Simulation summary

Calculations on a surface Au atom (bonded to 9 Au, and to Al of the adsorbate; 0.1 Å above the adsorbate-free surface's top heavy atom; one of 2 alike) beside the adsorbed product of the step AlMe3 → AlMe2* + Me* on adsorbate-free Au (111) facet (0.86 nm⁻² coverage) with r2SCAN+rVV10 (remark: the real surface's full reconstruction is left out; the product may have lower forms) yield a minimum bond distance r_min(Au–Au) of 2.89 Å, an Au-Au bond length (max) of 2.99 Å and an interatomic distance of the Au-Al bond (substrate to adsorbate) of 2.60 Å.